First-principles data

| compound | symmetry | case | method | result |
|---|---|---|---|---|
| orthorhombic CrWO6 | Amm2 | - | rev-vdW-DF2 | hole mass (harmonic mean over directions) 1.552 m_e |
| NaNbCl6 | - | sheet, +1.5% biaxial strain in its plane | PBEsol | ionization potential 7.68 eV |